{"formula": "Pt3Ag2", "sg": "P-3m1", "xc": "DFT (PBEsol)", "ρλ along the c-axis [10⁻¹⁶ Ω m²]": 11.56}
{"formula": "InSbTeSSe", "sg": "Pm", "xc": "SCAN+rVV10", "heat of formation [eV per atom]": -0.2}
{"formula": "BiScSeTe2", "sg": "R-3m", "xc": "HSE06 hybrid DFT", "remark": "doubtful: it includes the strain energy of another functional's geometry", "heat of formation [eV per atom]": -0.9}
{"formula": "SrAgPdSi2", "sg": "I-4m2", "xc": "r2SCAN meta-GGA", "heat of formation [eV per atom]": -0.5}
{"formula": "HgP2", "sg": "Pna21", "xc": "r2SCAN meta-GGA", "volume per atom [Å^3/atom]": 23}
{"formula": "CaLaIr", "sg": "P3m1", "case": "constrained to the SrLaIr lattice", "xc": "HSE06 hybrid DFT", "calculated VBM–CBM gap [eV]": 0.0}
{"formula": "AgHg2AlO4", "sg": "I-42m", "xc": "r2SCAN meta-GGA", "volume per atom [Å^3/atom]": 15}
{"formula": "Ge2MnSe4", "sg": "R-3m", "xc": "DFT-LDA", "N(E) within ~0.2 eV of EF [states/eV per atom]": 0.535, "DOS spin polarization near EF [%]": -4.27, "largest single-site spin moment (m_max) [Bohr magnetons]": 2.977}
{"formula": "TlMgAlCl6", "sg": "P312", "xc": "DFT (PBEsol)", "remark": "without LO-TO splitting", "ω_max(Γ) [cm^-1]": 377}
{"formula": "MgCd2HgO4", "sg": "R3m", "xc": "HSE06 hybrid DFT", "calculated minimum direct band gap [eV]": 0.803, "direction-averaged hole mass mh (harmonic mean) [m₀]": 0.529}
{"formula": "CsKPdCl4", "sg": "Pmmm", "case": "biaxial ε∥ = -3%, (001) plane", "xc": "B3PW91", "calculated minimum direct band gap [eV]": 3.477}
{"formula": "Zn3IrSn8", "sg": "Pm-3m", "xc": "MACE-MPA-0 (machine-learned potential)", "volume per atom [Å^3/atom]": 25}
{"formula": "BaAg2HfSe4", "sg": "I222", "xc": "rev-vdW-DF2", "volume per atom [Å^3/atom]": 28}
{"formula": "Cs5CuO2Te", "sg": "P4/mmm", "case": "under 0.5 GPa pressure", "xc": "DFT (PBEsol)", "volume per atom [Å^3/atom]": 35}
{"formula": "BeZn3S4", "sg": "Amm2", "xc": "r2SCAN+D3(BJ)", "remark": "doubtful: it includes the strain energy of another functional's geometry", "heat of formation [eV per atom]": -1.1}
{"formula": "L12 MnPt3", "case": "biaxial ε∥ = -0.8%, (110) plane", "xc": "PET-OMat-S (machine-learned potential)", "remark": "without LO-TO splitting", "ω_max(Γ) [cm^-1]": 204}